Computed values

According to LDA, tetragonal Ag2Cu7 [#139] (remark: doubtful: it includes the strain energy of another functional's geometry) has a formation energy of 0.05 eV per atom.
According to PBEsol, Zr substituting for Nb (site 2 of 5) in TiNb5Al2C4 [P3m1] (1 in 20) has a substitution energy of -0.18 eV.
At the r2SCAN+SOC level, monoclinic Ta4Nb2Si2C7P [#8] (middle pair) (remark: doubtful: it includes the strain energy of another functional's geometry) shows an interaction energy of the pair (negative for attraction) of -2.009 eV.
According to PBEsol+DMFT, cubic CdCo3O4 [#221] (remark: not the ground state) has a largest lasting moment of a d shell in the paramagnet of 2.887 μB and a largest instantaneous moment of a d shell of 2.906 μB.
According to HSE12s, monoclinic Co2Cu5 [#12] has a magnetic moment of 0.56 μB per atom.
According to GFN1-xTB (tight binding), Ta replacing Mo (site 2 of 3) in trigonal TiMo3S2Se6 [#156] (1 in 12) (remark: doubtful: it relaxed to a cell whose proportions differ from the given one's by over 8%) has a density of states within about 0.4 eV of the Fermi level of 0.432 states/eV per atom.
According to r2SCAN, Al replacing B in hexagonal Nb5BSi3 [#193] (1 in 4) has a lattice constant a of 7.683 Å, a lattice constant c of 5.289 Å, a mean distance from the doped site to its 6 nearest neighbours of 2.502 Å and a change in volume per atom of 1.764 %.
At the r2SCAN+D3(BJ) level, a neutral Se-on-Te antisite defect (site 2 of 3) in trigonal Ta2Pt2Se5Te3 [#156] (36-atom cell) shows a mean outward shift of the defect site's first shell of neighbours of -0.087 Å and a largest shift of a host atom of 0.090 Å.
At the r2SCAN level, tetragonal La2RhNiB2N2 [#115] shows a lattice constant a of 3.774 Å and a lattice constant c of 7.566 Å.
According to r2SCAN+SOC, BaCa3Al8 [Cm] has a density of states within about 0.4 eV of the Fermi level of 0.475 states/eV per atom.
According to vdW-DF3-opt2, the (11-20) surface of V3Ru3Ga2 [R3m] (10.5 Å film) (remark: doubtful: it includes the strain energy of another functional's geometry) has a surface energy of 2.46 J/m².
According to r2SCAN+SOC, the (10-10) surface of YSc2Al6 [P6/mmm] (13.4 Å film) has a work function of 4.45 eV.
According to HSE06, hexagonal YHg3(0001) surface [#194] (9.7 Å film) (remark: doubtful: it includes the strain energy of another functional's geometry) has a surface energy of 0.75 J/m².
At the HSE06 level, a neutral Sr vacancy (next to 2 Ga and 5 Zn) in Sr4Zn3Ga [Pmm2] (32-atom cell, from the pure elements) (remark: doubtful: it includes the strain energy of another functional's geometry) shows a formation energy of 1.69 eV.
According to OFR2, orthorhombic Al4CO4 [#36] has a computed widest gap near the Fermi level of 3.852 eV and a computed gap between filled and empty levels of 3.852 eV.
At the HSE06 level, rhombohedral YGaO3 [#167] shows a density of 6.276 g/cm³, a mean distance to the nearest neighbour of 2.012 Å, a lattice constant a of 5.419 Å, a lattice constant c of 12.90 Å and a mean distance from Y to its 3 nearest neighbours of 2.206 Å.